{"compound": "Sc3Ru3BP2", "space_group": "P-62m", "method": "r2SCAN", "volume-normalized absorption cross section of a small nanosphere in water (400–700 nm) [μm²/μm³]": 12, "volume-normalized absorption cross section of a small nanosphere in water (700–1350 nm) [μm²/μm³]": 2.3}
{"compound": "Zr2Cu2In", "space_group": "Cmmm", "method": "r2SCAN", "unsigned quadrupole coupling constant (QCC) of Cu [MHz]": 21.6, "highest Cu NQR frequency [MHz]": 11.5, "Vzz(In) [×10²¹ V/m²]": 10.4, "EFG asymmetry parameter η at the In site": 0.99, "unsigned quadrupole coupling constant (QCC) of In [MHz]": 195, "highest In NQR frequency [MHz]": 29.7}
{"compound": "Ag2HgCl4", "space_group": "I-42m", "method": "r2SCAN+rVV10", "shortest Hg–Cl distance [Å]": 2.52, "shortest Ag–Cl distance [Å]": 2.57}
{"compound": "Sr5Bi2O2", "space_group": "P4/mmm", "method": "r2SCAN+rVV10", "distance to the convex hull [meV per atom]": 61, "energy of cohesion [eV per atom]": 4.25, "ρ_calc [g/cm³]": 5.75, "formation energy E_f calculated with spin–orbit coupling (SOC) [eV per atom]": -1.953}